Computed values

We ran r2SCAN on La2MnZnC (P4/mmm) and found that its largest spin moment within a sphere is 2.93 μB.
We ran r2SCAN on CrFeB3 (Cmcm) and found that its largest spin moment within a sphere is 1.70 μB.
When Zn2FeTa2O8 (C2/c) is calculated with r²SCAN+U, the largest spin moment within a sphere is 3.44 μB.
We ran r2SCAN on WCrRuPt (Pmmm) and found that its largest spin moment within a sphere is 2.07 μB.
We ran r²SCAN+rVV10 on K2CeAcSe4 (P2/m) and found that its largest spin moment within a sphere is 1.02 μB.
When Li4MnSn2Se7 (Cc) is calculated with r²SCAN+rVV10, the largest spin moment within a sphere is 4.29 μB, the mean spin splitting in the top 1 eV of filled states is 0.022 eV, the mean spin splitting in the bottom 1 eV of empty states is 0.036 eV and the best other order less best altermagnet is 0.2 meV per magnetic atom.
We ran r2SCAN on Cu4NiSi2S7 (P1) and found that its largest spin moment within a sphere is 1.25 μB.
Experimentally, MnSeO3 (perovskite, Pnma) has an ordered moment of 4.64 μB (for Mn, 2.6 K, neutron powder diffraction). When manganese selenite (P2_1/c) is calculated with r²SCAN+U, the largest spin moment within a sphere is 4.19 μB and the best other order less best altermagnet is -1.4 meV per magnetic atom.
We ran r2SCAN on TiMn3Pd12 (P4/mmm) and found that its largest spin moment within a sphere is 4.20 μB.
We ran r2SCAN on NaCr3S5 (C2/m) and found that its largest spin moment within a sphere is 2.76 μB.
In the lab, CoS2 (pyrite type, Pa-3) shows an ordered moment of 0.882 μB (single crystal, for Co, 20 K, unpolarised neutron diffraction). We ran r2SCAN on cobalt disulfide (C2/m) and found that its largest spin moment within a sphere is 0.59 μB.
We ran r²SCAN+rVV10 on K4NaCe3S8 (R-3m) and found that its largest spin moment within a sphere is 0.39 μB.
When SrCrRuP2 (I-4m2) is calculated with r2SCAN, the largest spin moment within a sphere is 2.53 μB.
When K3MgNp2O9 (P3m1) is calculated with r²SCAN+U, the largest spin moment within a sphere is 1.01 μB.
We ran r2SCAN on Fe6IrPt5 (Immm) and found that its largest spin moment within a sphere is 3.33 μB and its best other order less best altermagnet is -108 meV per magnetic atom.
We ran r²SCAN+rVV10 on PdCrTe6 (P-1) and found that its largest spin moment within a sphere is 2.79 μB.
When TlFeF3 (Cmmm) is calculated with r²SCAN+U, the largest spin moment within a sphere is 3.49 μB.
When Gd2YTaO7 (Cmcm) is calculated with r2SCAN, the largest spin moment within a sphere is 6.83 μB and the best other order less best altermagnet is -0.9 meV per magnetic atom.
We ran r2SCAN on LuCoGe (Pnma) and found that its largest spin moment within a sphere is 1.12 μB and its best other order less best altermagnet is -6.0 meV per magnetic atom.
When FeGaAl (I4mm) is calculated with r2SCAN, the largest spin moment within a sphere is 1.36 μB.
We ran r2SCAN on Zr3TiSn (P2_1/c) and found that its largest spin moment within a sphere is 0.92 μB and its best other order less best altermagnet is -39 meV per magnetic atom.
When Tl3PaPu3S8 (R-3m) is calculated with r²SCAN+rVV10, the largest spin moment within a sphere is 4.76 μB.
When Ba5Sb2AsO (Cmc21) is calculated with r²SCAN+rVV10, the largest spin moment within a sphere is 0.25 μB and the best other order less best altermagnet is -0.5 meV per magnetic atom.
When AgZn2WO6 (P2_1/c) is calculated with r2SCAN, the largest spin moment within a sphere is 0.38 μB and the best other order less best altermagnet is -26 meV per magnetic atom.
We ran r²SCAN+rVV10 on GdHBrF (R-3m) and found that its largest spin moment within a sphere is 6.85 μB.
When Sr5Cr2N6 (C2/c) is calculated with r2SCAN, the largest spin moment within a sphere is 0.92 μB and the best other order less best altermagnet is -73 meV per magnetic atom.
When Cs2HgPuBr6 (Pmmn) is calculated with r²SCAN+U, the largest spin moment within a sphere is 4.11 μB.
When LaNiPt (P-6m2) is calculated with r2SCAN, the largest spin moment within a sphere is 0.57 μB.
When Mn4Ga11 (P-1) is calculated with r2SCAN, the largest spin moment within a sphere is 3.23 μB.
When URuS3 (Pnma) is calculated with r2SCAN, the largest spin moment within a sphere is 1.92 μB and the best other order less best altermagnet is -75 meV per magnetic atom.
We ran r2SCAN on VCo6Al5 (Cmmm) and found that its largest spin moment within a sphere is 0.87 μB.
When V6AuSb (Pm-3) is calculated with r2SCAN, the largest spin moment within a sphere is 1.34 μB.